DFT results

An In atom (with a share of the trapped electrons; neighbours O at 2.13, 2.21, 2.32 and 2.35 Å; nearest metal Zn at 2.89 Å; 3.44 Å from the defect) at an O vacancy holding one H (charge -1; as H on metal; the missing O was bonded to 1 In, 1 Ga and 2 Zn; nearest metals Ga at 1.7 Å, Zn at 2.0 Å, Zn at 2.4 Å, In at 3.1 Å and Ga at 3.2 Å) in InGaZnO4 in the amorphous phase was studied in r²SCAN (remark: not checked against measurements; a learned potential made the glass; it may ionize in a larger cell; metals trap two of the electrons, and in HSE06 such forms are almost never as stable as charge +1; without the cell's charged background, about 0.2 eV higher per unit of positive charge; with the core hole its sign may differ), where its initial-state indium 1s core-electron binding energy minus its mean value in the film without defects equals 0.02 eV and its change in the atom's initial-state In 1s binding energy on introducing the defect equals -0.01 eV.